According to rev-vdW-DF2, rutile VO₂ (remark: has imaginary modes; open d shells are described poorly without a U) has a highest phonon frequency, without LO-TO splitting of 685 cm-1, a zero-point energy of 0.061 eV/atom and a vibrational entropy at 298 K per mole of formula units of 64.4 J/(mol K).

According to rev-vdW-DF2, Zn₆Mo (space group Fm3̄m, no. 225) has a highest phonon frequency, without LO-TO splitting of 240 cm-1, a zero-point energy of 0.027 eV/atom and a vibrational entropy at 298 K per mole of formula units of 256.1 J/(mol K).

At the rev-vdW-DF2 level, WCl2 (space group Cmce) shows a highest phonon frequency, without LO-TO splitting of 332 cm-1, a zero-point energy of 0.036 eV/atom and a vibrational entropy at 298 K per mole of formula units of 95.0 J/(mol K).

At the rev-vdW-DF2 level, rhombohedral B₄C shows a highest phonon frequency, without LO-TO splitting of 1720 cm-1, a zero-point energy of 0.136 eV/atom and a vibrational entropy at 298 K per mole of formula units of 26.8 J/(mol K).